At the HSE06 hybrid DFT level, YGaAl2N4(010) surface (C2/m) (t_film = 7.7 Å) shows a calculated bandgap of 0.69 eV.
According to B3PW91, diamond (C) has a calculated bandgap of 5.89 eV. As measured, it has a band gap of 5.47 eV (diamond, 300 K).
According to DFT (PBEsol), a 2D form of ZrSn2SeS5 has a calculated bandgap of 0.74 eV.
At the HSE06 hybrid DFT level, antifluorite Li2Se (Fm-3m) shows a calculated bandgap of 3.86 eV.
According to PBE0, NaSc3HgAs4 (P-43m) has a calculated bandgap of 2.02 eV.
At the rev-vdW-DF2 level, a 2D form of rhombohedral Sb2Se3 (2-layer-thick film) shows a calculated bandgap of 0.26 eV. As measured, bulk Sb2Se3 (Pnma) has a band gap of 1.2 eV (300 K).
According to DFT (PBE), GaAl4As4Sb (R3m) has a calculated bandgap of 0.17 eV.
At the r2SCAN0 level, ScAl3N4 (Cm) shows a calculated bandgap of 6.14 eV.
According to DFT (PBEsol), Ti2AlC MAX phase(11-20) surface (P63/mmc) (t_film = 6.1 Å) has a calculated bandgap of 0.00 eV. As measured, bulk Ti2AlC (MAX phase, P63/mmc) has a band gap of 0 eV (a metal, no gap).
At the PBE0@PBE level, MgCdSe2(110) surface (I-42d) (t_film = 4.2 Å) shows a calculated bandgap of 4.03 eV.
According to PBE0@PBE, Au3AsS3 (R3c) has a calculated bandgap of 2.66 eV.
At the HSE06 hybrid DFT level, SnGeO4 (Pmn21) shows a calculated bandgap of 2.39 eV.